{"compound": "AuCuIn2O4(010)", "space_group": "C2/m, #12", "system": "8.3-Å-thick slab", "method": "PBEsol", "calculated E_gap [eV]": 0.17}
{"compound": "ZnTe", "system": "(10-10) slab, around 11 angstroms thick, outermost tellurium swapped out for selenium", "method": "HSE06", "calculated E_gap [eV]": 2.52}
{"compound": "matlockite-type BiOCl", "system": "two-dimensional structure, 1L", "method": "revTPSS", "calculated E_gap [eV]": 2.83, "experiment": "bulk BiOCl (P4/nmm): band gap 3.46 eV (298 K, indirect, optical absorption)"}
{"compound": "Mo", "space_group": "Im-3m, #229", "method": "AM05", "calculated E_gap [eV]": 0.00, "experiment": "band gap 0 eV (a metal, no gap)"}
{"compound": "rutile VO2", "space_group": "P42/mnm, #136", "method": "vdW-DF2", "calculated E_gap [eV]": 0.00, "experiment": "VO2 (phase not stated): band gap 0.61 eV (semiconducting phase, from analysis of transport data, electrical measurements)"}
{"compound": "Al6C3SeS2", "system": "(10-10) slab, thickness ≈ 10 Å, indexed as {11-20} in the underlying hexagonal cell, Ga substituted for the outermost Al", "method": "SCAN", "calculated E_gap [eV]": 1.71}
{"compound": "ordered MoS1.5Te0.5", "space_group": "Cm, #8", "system": "two-dimensional structure, 2 monolayers", "method": "PBE+D3(BJ)", "calculated E_gap [eV]": 0.58}
{"compound": "cubic perovskite CsPbCl3", "method": "LDA", "calculated E_gap [eV]": 1.52}
{"compound": "zinc blende AlAs", "space_group": "F-43m, #216", "method": "HSEsol", "calculated E_gap [eV]": 2.05, "experiment": "band gap 2.15 eV (zincblende, 298 K)"}
{"compound": "AuTeI(001)", "space_group": "P21/c, #14", "system": "7.1-Å-thick slab", "method": "r2SCAN", "calculated E_gap [eV]": 1.55, "experiment": "bulk AuTeI (P21/c): optical gap 0.9 eV (approximate value, spectral reflectance)"}
{"compound": "rhombohedral Sb2Se3", "space_group": "R-3m, #166", "system": "two-dimensional structure, 1L", "method": "r²SCAN+D3(BJ)", "calculated E_gap [eV]": 0.78, "experiment": "bulk Sb2Se3 (orthorhombic, Pnma): band gap 1.2 eV"}
{"compound": "KFe2As2", "space_group": "I4/mmm", "system": "(101) surface, 7.2 Å film", "method": "PBE", "calculated E_gap [eV]": 0.00, "experiment": "bulk KFe2As2 (I4/mmm): band gap 0 eV (a metal, no gap)"}